First-principles data

HISS gives TaPt3 (space group P-6m2) a D(E) averaged from about 0.4 eV below to about 0.4 eV above E_F of 0.377 states/eV per atom.

TPSS predicts that the Hf-Au-Al-In compound Hf4Au2AlIn (space group P4/mmm) (periodic 1/1 multilayer) has a D(E) averaged from about 0.4 eV below to about 0.4 eV above E_F of 0.833 states/eV per atom.

HSEsol gives cobalt aluminum silicide (Co2AlSi2) (space group P-3m1) a D(E) averaged from about 0.4 eV below to about 0.4 eV above E_F of 0.231 states/eV per atom.

HSEsol predicts that CrP (space group P63/mmc) has a D(E) averaged from about 0.4 eV below to about 0.4 eV above E_F of 0.298 states/eV per atom.

r2SCAN meta-GGA predicts that the Zr-Pd-Au-Ga compound Zr2PdAuGa2 (space group P-6m2) (periodic 1/1 multilayer) has a D(E) averaged from about 0.4 eV below to about 0.4 eV above E_F of 0.621 states/eV per atom, an isotropic shear modulus μ (Hill approximation) of 57.54 GPa, an E_Hill of 151.3 GPa, a ν_H of 0.315, a longitudinal wave velocity of the polycrystalline aggregate of 4.658 km s⁻¹ and a transverse wave speed c_T in a polycrystalline solid of 2.420 km s⁻¹.

HSE06 hybrid DFT gives niobium molybdenum boride (NbMoB4) (space group P6/mmm) (periodic 2/2 multilayer) a D(E) averaged from about 0.4 eV below to about 0.4 eV above E_F of 0.338 states/eV per atom.

DFT (PBEsol) gives the Mg-Cd-Ga compound MgCd2Ga (space group Cmcm) a D(E) averaged from about 0.4 eV below to about 0.4 eV above E_F of 0.325 states/eV per atom.

GFN1-xTB (tight binding) gives 1T-NbS2 (space group P-3m1) (remark: doubtful: it relaxed to a cell whose proportions differ from the given one's by over 8%) a D(E) averaged from about 0.4 eV below to about 0.4 eV above E_F of 0.939 states/eV per atom.

r2SCAN meta-GGA predicts that nickel palladium boride (NiPdB) (space group P4/mbm) (periodic 1/1 multilayer) has a D(E) averaged from about 0.4 eV below to about 0.4 eV above E_F of 0.527 states/eV per atom.

r2SCAN meta-GGA gives Pt6AgAu (space group P4/mmm) (1 + 1 superlattice) a D(E) averaged from about 0.4 eV below to about 0.4 eV above E_F of 0.888 states/eV per atom.

DFT-LDA gives niobium selenide (Nb2Se3) (space group P21/m) a D(E) averaged from about 0.4 eV below to about 0.4 eV above E_F of 0.497 states/eV per atom.

DFT (PBEsol) predicts that the Mo-W-Ir-Pt compound MoWIrPt5 (space group Cm) (periodic 2/2 multilayer) has a D(E) averaged from about 0.4 eV below to about 0.4 eV above E_F of 0.805 states/eV per atom.